Simulation summary

PBEsol run on NiScLaO4 (I4mm, No. 107), at p = 6 GPa finished: relative change in volume ΔV/V0 = -3.333 %
PBEsol run on PtIr3Cu6 (P-6m2, No. 187), at p = 4 GPa finished: relative change in volume ΔV/V0 = -1.675 %
PBE run on Zn2Cd4S5Te (P3m1, No. 156), at p = 0.5 GPa finished: relative change in volume ΔV/V0 = -0.922 %
PBEsol run on VTiCa2O6 (P4/mmm, No. 123), at p = 6 GPa finished: relative change in volume ΔV/V0 = -2.866 %
PBE run on MgGePBi (R3m, No. 160), at p = 2 GPa finished: relative change in volume ΔV/V0 = -4.744 %
PBE+D3(BJ) run on AlGaB2N4 (P-6m2, No. 187), at p = 4 GPa finished: relative change in volume ΔV/V0 = -9.332 %
PBE run on Pb2Ag2ZrCa (P-62m, No. 189), at p = 4 GPa finished: relative change in volume ΔV/V0 = -5.476 %
rev-vdW-DF2 run on SnMgGe2O4 (I4mm, No. 107), at p = 1.5 GPa finished: relative change in volume ΔV/V0 = -2.836 %
PBEsol run on Mg2Li2CO (R3m, No. 160), at p = 4.5 GPa finished: relative change in volume ΔV/V0 = -5.127 %
PBE run on MoNbN2 (P3m1, No. 156), at p = 8 GPa finished: relative change in volume ΔV/V0 = -3.423 %
PBEsol run on Li2TaNbO6 (R3), at 6 GPa finished: relative change in volume ΔV/V0 = -4.302 %
PBEsol run on Pb2NaCsBr6 (P4/mmm, No. 123), at p = 3 GPa finished: relative change in volume ΔV/V0 = -10.88 %